{"formula": "aqueous cleavage of the Si-O bond of Si(OH)2(O⁻)-OSiH3 (a cluster model of SiO2 in an alkali) by HF", "case": "associative pathway, 3 additional explicit waters, etchant concentration 1 mol/L", "xc": "r²SCAN-D4/SMD//B3LYP-D4", "remark": "this method missed its lab check", "activation free energy at 25 °C (largest rise from the reactants or any earlier minimum) [kJ/mol]": 44.5, "base-10 logarithm of the per-bond Eyring rate in s⁻¹ at 25 °C and an etchant concentration of 1 mol L⁻¹": 5.0}
{"formula": "a polycrystalline fcc Ag interconnect line with a 1 nm nonconducting liner", "case": "trench twice as deep as wide, 295 K, diffuse walls, grains as long as the conductor is wide", "xc": "r²SCAN + a Boltzmann-Landauer line model", "remark": "not checked against measurements; some of the line model's inputs missed their lab checks; the comparison may favor copper; the grain boundaries' resistance may not be converged; the grain boundaries' resistance may depend on the cell", "line resistance relative to a Cu line with a 1 nm liner, 10 nm wide trench": 1.16, "line resistance relative to a Cu line with a 1 nm liner, 20 nm wide trench": 1.15, "line resistance relative to a Cu line with a 1 nm liner, 50 nm wide trench": 1.12}
{"formula": "InGaZnO4 (amorphous)", "case": "O atom (bonded to 2 In and 1 Ga; 4.00 Å from the defect) at an O vacancy (charge +2; the missing O was bonded to 2 In and 1 Zn; nearest metals In at 2.2 Å, Ga at 2.4 Å, Zn at 2.7 Å, Ga at 3.0 Å and In at 3.0 Å)", "xc": "r²SCAN", "remark": "such values missed their lab check; a learned potential made the glass", "C_Q (e²qQ/h) of ¹⁷O [MHz]": 5.24, "asymmetry parameter of the nuclear quadrupole interaction": 0.16}
{"formula": "a-InGaZnO (In:Ga:Zn = 1:1:4)", "case": "O atom (bonded to 1 In, 1 Ga and 2 Zn; 3.44 Å from the defect) at an O vacancy (charge +2; the missing O was bonded to 2 Ga and 1 Zn; nearest metals Zn at 2.6 Å, Ga at 3.0 Å, Zn at 3.1 Å, Ga at 3.1 Å and In at 3.1 Å)", "xc": "HSE06 on r²SCAN geometries", "remark": "such values missed their lab check; a learned potential made the glass; includes a lasting rearrangement of the glass", "C_Q (e²qQ/h) of ¹⁷O [MHz]": 3.88}
{"formula": "wurtzite GaN alloyed with Zn and Hf at 16.7% and 16.7% of the cation sites, respectively", "case": "(0001) film, -2% epitaxial strain, one Ga32Zn8Hf8N48 SQS supercell, single-domain state", "xc": "r²SCAN+rVV10", "remark": "not checked against measurements", "elastic tensor component C11 [GPa]": 318, "elastic tensor component C12 [GPa]": 157, "elastic tensor component C13 [GPa]": 125, "elastic tensor component C33 [GPa]": 324, "elastic tensor component C44 [GPa]": 70}
{"formula": "amorphous In-Ga-Zn oxide (In:Ga:Zn = 4:2:3)", "case": "O atom (bonded to 2 In, 1 Ga and 1 Zn; 3.51 Å from the defect) at an O vacancy holding one H (charge +1; as H on metal; the missing O was bonded to 1 In, 1 Ga and 2 Zn; nearest metals Zn at 1.9 Å, Zn at 2.0 Å, Ga at 2.9 Å, Ga at 3.0 Å and In at 3.7 Å)", "xc": "HSE06 on r²SCAN geometries", "remark": "such values missed their lab check; a learned potential made the glass; includes a lasting rearrangement of the glass", "C_Q (e²qQ/h) of ¹⁷O [MHz]": 2.75}
{"formula": "TiAl", "sg": "P4/mmm", "case": "randomly placed Al atoms on Ti sites, 5.9 per 100 lattice sites, or 12% of the Ti sites, atoms at rest, averaged over directions", "xc": "LDA + Kubo-Greenwood on PBEsol geometries", "remark": "not checked against measurements", "residual resistivity ρ0 [uOhm cm]": 72.4, "residual resistivity per unit defect concentration [μΩ cm per % of sites]": 12}
{"formula": "OH-terminated α-quartz SiO2(0001) (geminal silanols, 9.7 OH/nm²)", "case": "etch step (*O)SiF3 + PF5(g) → *OPF4 + SiF4(g) (PF5 breaking the last Si-O back bond; once the site has reacted with 1 HF), 1.44 nm² slab model", "xc": "r²SCAN+rVV10", "remark": "this method missed its lab check on barriers; includes a rearrangement after desorption; the saddle covers only part of the step", "max(E_later − E_earlier) over all pairs of states on the reaction pathway, desorption included [eV]": 2.91}
{"formula": "gaseous GeH3", "case": "name: germyl radical", "xc": "CCSD(T)//ωB97X-D3(BJ)", "remark": "not checked against measurements", "vertical IP [eV]": 8.72, "adiabatic IP [eV]": 7.97, "E(neutral) − E(anion) with both at the neutral equilibrium geometry [eV]": 1.03, "adiabatic EA [eV]": 1.61, "vertical electron detachment energy of the anion [eV]": 2.15}
{"formula": "cuprite (Cu2O)", "case": "nearest-neighbor H(i)–H(i) pair, most stable configuration of each charge state", "xc": "DD-r²SCAN", "remark": "not checked against measurements", "lowest principal value of the force dipole tensor at defect charge q = 0 (positive when it dilates the crystal) [eV]": 4.4, "P2 (q = 0), elastic dipole tensor eigenvalue with P1 ≤ P2 ≤ P3 (positive for expansion) [eV]": 5.7, "largest eigenvalue of the defect force-dipole tensor at charge 0 (positive when the defect expands the lattice) [eV]": 11.8}
{"formula": "AlNi", "sg": "Pm-3m", "case": "glide by [001] on the (110) slip plane, 2% biaxial tensile strain in the plane", "xc": "r²SCAN", "slip vector magnitude [Å]": 2.921}
{"formula": "antiferroelectric O3PbZr", "case": "point defect Er(Zr)", "xc": "r²SCAN", "non-4f unpaired-electron count for net charge 0": 1, "non-4f unpaired-electron count for net charge -1": 0.0}
{"formula": "P6_3mc GaN", "case": "(0001) epitaxial film, in-plane biaxial strain -3%", "xc": "GGA-PBEsol", "remark": "not checked against measurements", "static dielectric constant perpendicular to c at fixed strain": 9.37, "static relative permittivity εr along c at constant strain": 10.79}
{"formula": "electron-attachment-induced CO loss from gas-phase MoH(CO) giving MoH⁻", "xc": "B2GP-PLYP-D3(BJ)//ωB97X-D3(BJ)", "remark": "not checked against measurements; a ground state's spin is unsure; spin-contaminated", "0 K thermochemical limit for the reaction [eV]": 0.52}
{"formula": "CH3I adsorbate on Ir(111)", "xc": "r²SCAN+rVV10//rev-vdW-DF2", "remark": "the same calculation in rev-vdW-DF2 missed its lab check on binding energies", "free energy of adsorption with harmonic vibrational contributions at 200 °C and 10 Pa [eV]": -0.11, "free energy of adsorption with harmonic vibrational contributions at 300 °C and 10 Pa [eV]": 0.11, "free energy of adsorption with harmonic vibrational contributions at 400 °C and 10 Pa [eV]": 0.34}
{"formula": "HfO2:Y,Si (P21/c monoclinic), Y on 6.25% and Si on 3.12% of cation sites, compensating vacancies on 1.56% of O sites", "case": "relaxed lattice parameters and positions (zero stress), one Hf29Y2SiO63 SQS, no configurational averaging", "xc": "r²SCAN+rVV10", "remark": "not checked against measurements", "relative energy (polar Pca2_1 phase = 0) [meV per formula unit]": -31.5}